DFT results

At the GGA-PBEsol level, a sodium-for-tungsten substitution (NaW) in χ-Co3W (1 in 6) shows a cell length a of 5.050 Å, a unit-cell parameter c of 4.059 Å, a ⟨dNN⟩ (dopant site, 12-fold coordination) of 2.567 Å and a relative variation of the volume per atom of 0.485 %.